DFT results

| Formula | Symmetry | Case | Method | Remark | ¹⁷O HFC principal value A_ii (lowest in magnitude) [MHz] | ¹⁷O HFC principal value A_ii (second largest in magnitude) [MHz] | ¹⁷O principal hyperfine coupling constant (largest in magnitude) [MHz] | Core-polarization contribution to the ¹⁷O isotropic hyperfine coupling constant [MHz] |
|---|---|---|---|---|---|---|---|---|
| ferroelectric orthorhombic HfO2 | - | nearest-neighbor Mg_{Hf}–Ta_{Hf} pair, charge 0, spin 1/2, about C1 symmetry, nucleus: O with 3 Hf at 2.05 to 2.15 Å, 2.76 Å from the atom with the most spin | HSE06 | this charge is never the stable one; the electron may be partly the host's own | -0.94 | -1.04 | -14.1 | 3.40 |
| α-Al2O3 | R-3c | vanadium (V, which isn't a vacancy) on Al's site, charge 0, spin 1, about C3 symmetry, nucleus: O with 4 Al at 1.85 to 1.97 Å, 3.89 Å from the atom with the most spin, mean of 3 alike | HSE06 | - | -0.19 | -0.23 | -0.83 | 0.02 |
| tetragonal ZrSiO4 | I41/amd | N_{O} defect, charge +3, spin 1, about C1 symmetry, nucleus: O with 1 Si at 1.63 Å and 2 Zr at 2.12 to 2.27 Å, 2.91 Å from the atom with the most spin | HSE06 | this charge is never the stable one; a lower, rearranged state exists | -0.60 | -0.75 | -3.81 | 0.61 |
| ZnO | - | Tc-on-Zn substitution, charge +2, spin 1/2, about Cs symmetry, nucleus: O with 3 Zn at 1.95 to 1.97 Å and 1 Tc at 2.15 Å, 2.15 Å from the atom with the most spin | HSE06 | the ground state is unsure; rough, as it's sensitive to the k-mesh | -1.81 | 2.99 | 4.95 | -0.12 |
| monoclinic Ga2O3 | - | nearest-neighbor S_{O}–V_{Ga} pair, charge 0, spin 1/2, on the Ga site with 4 O at a mean 1.84 Å and the O site with 3 Ga at a mean 1.87 Å, about C1 symmetry, nucleus: O with 3 Ga at 1.92 to 1.98 Å, 2.4 Å from the atom with the most spin | HSE06 | a lower, rearranged state exists | -81.6 | -81.7 | -184 | 28.2 |
| tetragonal HfSiO4 | I41/amd | nearest-neighbor La_{Hf}–P_{Si} pair, charge -1, spin 1/2, about C1 symmetry, nucleus: O with 1 P at 1.67 Å and 2 Hf at 2.07 to 2.21 Å, 1.67 Å from the atom with the most spin | HSE06 | this charge is never the stable one | -108 | -110 | -189 | 19.9 |
| MgO | - | Ti_{Mg} defect, charge +1, spin 1/2, about D4h symmetry, nucleus: O with 1 Ti at 2.01 Å and 5 Mg at 2.14 to 2.21 Å, 2.01 Å from the atom with the most spin, mean of 2 alike | HSE06 | - | 1.48 | 2.58 | 2.58 | -1.63 |
| alpha-quartz GeO2 | - | nearest-neighbor Hf_{Ge}–V_{O} pair, charge +1, spin 1/2, about C1 symmetry, nucleus: O with 2 Ge at 1.74 to 1.77 Å, 1.77 Å from the atom with the most spin | HSE06 | this charge is never the stable one | -71.1 | -71.6 | -107 | 7.94 |
| HfZrO4 | Pc | nearest-neighbor W_{Hf}–O_{i} pair, polar orthorhombic phase, Hf and Zr in alternate (001) planes, charge -2, spin 1, about C1 symmetry, nucleus: O with 3 Zr at 2.07 to 2.87 Å, 1 Hf at 2.08 Å and 2 O at 2.29 to 2.37 Å, part of the defect, 3.17 Å from the atom with the most spin | HSE06 | - | 0.21 | -0.33 | 0.69 | 0.12 |
| A-type La2O3 | - | nearest-neighbor Y_{La}–Zr_{La} pair, charge 0, spin 1/2, about Cs symmetry, nucleus: O with 1 Zr at 2.12 Å, 1 Y at 2.25 Å and 2 La at 2.43 Å, 2.12 Å from the atom with the most spin | HSE06 | this charge is never the stable one | 0.53 | 0.62 | -13.0 | 3.21 |
| monoclinic ZrO2 | P21/c | Mo on Zr's site, charge +1, spin 1/2, about C1 symmetry, nucleus: O with 1 Mo at 1.88 Å and 2 Zr at 2.20 to 2.22 Å, 1.88 Å from the atom with the most spin | HSE06 | - | 7.23 | -12.7 | 15.0 | 1.10 |
| rutile SnO2 | P42/mnm | Mo on Sn's site, charge 0, spin 1, about C2h symmetry, nucleus: O with 1 Mo at 2.01 Å and 2 Sn at 2.09 Å, 2.01 Å from the atom with the most spin, mean of 2 alike | HSE06 | - | 0.75 | 3.65 | 7.35 | -1.02 |